r2SCAN with semicore states predicts that a Ga atom (bonded to 4 O at 1.79 to 1.89 Å) (the higher in coupling of 2 such) in a-InGaZnO4 (cooling rate 270 K/ps) (undefected host, quenched structure no. 2) (remark: such values missed their lab check; a learned potential made the glass; the sign means little, as η is near 1) has a quadrupole interaction constant C_Q of the ⁷¹Ga nucleus of 25.4 MHz.
PBE0-D3(BJ)//ωB97X-D3(BJ) gives the gas-phase formation of TaCl4I and AlClI2 from TaCl5 and AlI3 via ligand exchange (remark: not checked against measurements) a ΔH_rxn at 298 K of 4.7 kJ/mol.
transition-state theory on rev-vdW-DF2//r2SCAN+rVV10 gives the reaction Mo(CO)6 → Mo(CO)5* + CO on amorphous SiO2 with a surface F density of 4.1 nm⁻² (1.45 nm² supercell, gas pressure 10 Pa) (remark: this method missed its lab check on sticking probabilities; one patch of a glass that a learned potential made; the saddle may be that of another motion; the slab has a lower form) an Arrhenius activation energy of the surface reaction starting from the adsorbed state at 250 °C of 1.59 eV, a log10 of the first-order rate constant for reaction of the adsorbed species, in s⁻¹, at 250 °C of -0.9, a log kb (base 10, backward reaction, s⁻¹) at 250 °C of 10.9 and a log10 of the fraction of impinging molecules that react at 250 °C of -14.3.
detailed balance with unit sticking on rev-vdW-DF2 gives HCHO on the (10-15) surface of ruthenium (remark: this method missed its lab check on binding energies) a log10(kd/s⁻¹) for desorption at 200 °C of -2.0, a log10(kd/s⁻¹) for desorption at 300 °C of 1.2 and a log10(kd/s⁻¹) for desorption at 400 °C of 3.4.
r2SCAN + harmonic transition-state theory predicts that interstitial hydrogen diffusion in trigonal NNb2 (space group P-31m) (tunnelling ignored, orientation not specified) (remark: not checked against measurements; reaching this path from the most stable site may cost more) has a ratio of the diffusion coefficient of deuterium to that of hydrogen at 100 °C of 1.42, a ratio of the diffusion coefficient of deuterium to that of hydrogen at 400 °C of 0.95 and a ratio of the diffusion coefficient of deuterium to that of hydrogen at 800 °C of 0.81.
HSE06-D3(BJ)//r2SCAN+rVV10 predicts that the reaction RuEt(CO)2* + H2 → RuH(CO)2* + C2H6 (with further changes of bonds) on Si(100)-(2×1), with one H on each dimer atom, carrying the product of Si-H* + RuCpEt(CO)2 → Si-RuEt(CO)2* + CpH (lateral cell area: 1.18 nm²) (remark: not checked against measurements; other bonds change too) has an energy change of reaction from isolated reactants to adsorbed products of -0.88 eV, a ΔE, separated reactants → separated products of -0.62 eV and a by-product desorption energy of 0.26 eV.
harmonic transition-state theory on optB88-vdW//rev-vdW-DF2 predicts that adsorbed NH3 + adsorbed I → adsorbed NH2 + adsorbed HI on Si-terminated CoSi2(111) (remark: the same calculation in rev-vdW-DF2 missed its lab check on barriers) has a log10 of the forward rate constant in site⁻¹ s⁻¹ at 200 °C and unit coverages of -0.8, a log10 of the forward rate constant in site⁻¹ s⁻¹ at 300 °C and unit coverages of 1.5, a log10 of the forward rate constant in site⁻¹ s⁻¹ at 400 °C and unit coverages of 3.2 and a log10(k_rev/s⁻¹) at 300 °C, per site at unit coverages of 9.6.
r2SCAN-D4//ωB97X-D3(BJ) gives dissociative ionization of gaseous RhOI into RhI + O⁺ + 2 e⁻ by electron impact (remark: not checked against measurements) a thermodynamic threshold energy at 0 K of 17.94 eV.
r2SCAN+rVV10 predicts that wurtzite GaN doped with 16.7% Lu on the cation sites ((0001)-oriented film at +1% biaxial strain, single Ga40Lu8N48 special quasirandom structure) (remark: not checked against measurements) has a static dielectric tensor component ε11 = ε22 at constant strain (3 ∥ c) of 10.32 and a κ33 (static, fixed strain) of 12.05.
PBEsol ΔSCF on HSE06 geometries predicts that a C atom (bonded to 3 Si at 1.86 to 1.88 Å and 1 Al at 2.12 Å; 2.9 Å from the defect's centre; 0.8 Å into the 4H-SiC from the interface at the C face (000-1) of 4H-SiC) at a C dangling bond (backed by three Si) (charge -1; 0.9 Å into the 4H-SiC from the interface at the C face (000-1) of 4H-SiC) in a stack of Al2O3 on (0001)-oriented SiC (4H polytype) (remark: atoms' shifts narrowly missed their lab check; one small model of the interface) has a ΔBE(C 1s) vs. the interior average of defect-free 4H-SiC of -0.65 eV, a C 1s initial-state shift with respect to the average binding energy in the interior of the 4H-SiC without the defect of -0.63 eV and a screening contribution to the C 1s binding-energy shift, referenced to the average peak position inside the 4H-SiC without the defect of -0.02 eV.
r²SCAN predicts that boron at the Σ9 (114)[1-10] symmetric tilt grain boundary in bcc molybdenum (areal solute density 1/0.84 nm⁻²) (remark: only its sign was checked against measurements) has a change in Griffith work of interfacial separation per solute atom (Rice-Wang, negative if embrittling), solute kept at the site where cleavage finds it of 0.48 eV and a change in ideal work of separation per area, solute remaining where cleavage leaves it of 0.09 J/m².
r2SCAN+rVV10 predicts that the reaction Si-O + H2O → Si-OH + H-O of one molecule with one Si-O bond in amorphous CaMgSi2O6 network (at one 1.61 Å bond picked for a low transition state, with the attacked Si bonded to 4 O, and the leaving O to 1 Si and 3 Ca at angles of 94°, 105° and 136° to the bond, at the transition state) (remark: a learned potential made the glass; other bonds change too; the highest of 2 saddles; the attacked bond doesn't fully break) has a ν_imag (rest of the glass frozen) of 118 cm^-1, a Si–O distance (attacked atom to leaving atom) of 1.68 angstrom, a Si···O separation of the attacked centre and the guest molecule's O of 2.35 angstrom, a distance d(O–H) between the molecule's O and the H being transferred of 2.46 angstrom and an internuclear distance r from the migrating H to the leaving-group O of 0.99 angstrom.
optB88-vdW//rev-vdW-DF2 predicts that SiI2N(CH3)2(ads) on Si-terminated TiSi2(111), C54 phase (remark: the same calculation in rev-vdW-DF2 missed its lab check) has a formation energy against CH4(g), NH3(g), SiH4(g), HI(g) and H2(g) of -1.63 eV.
harmonic transition-state theory on optB88-vdW//rev-vdW-DF2 predicts that the dissociation of N(CH3)2* into CH3NCH2* and H* on the Si-terminated HfSi(210) surface (lattice parameters b < c < a) (remark: the same calculation in rev-vdW-DF2 missed its lab check on barriers) has a log10 of the forward rate constant in s⁻¹ at 200 °C of 3.4, a log10 of the forward rate constant in s⁻¹ at 300 °C of 4.9, a log10 of the forward rate constant in s⁻¹ at 400 °C of 6.0 and a log10(k_rev/s⁻¹) at 300 °C, per site at unit coverages of 8.2.
r²SCAN gives an N dangling bond (backed by two Si and one Al) near the interface of Si3N4 on the polar faces of Al0.25Ga0.75N (1.2 Å into the amorphous Si3N4 from interface 1, the metal face, (0001), of Al0.25Ga0.75N against Si3N4, total charge 0, reaction: N• + H2 → N-H + H) (remark: one path at one site in one model; the released atom ends up bonded, not free; an end point may not be fully relaxed; the start is hardly a minimum; not checked against measurements) an ETS − EIS of 0.01 eV and a ΔE_rxn of -0.57 eV.
ωB97M-V//ωB97X-D3(BJ) predicts that the gas-phase dissociative ionization e⁻ + WOS → WO + S⁺ + 2 e⁻ (remark: not checked against measurements; a ground state's spin is unsure; spin-contaminated) has a thermodynamic threshold energy at 0 K of 15.01 eV.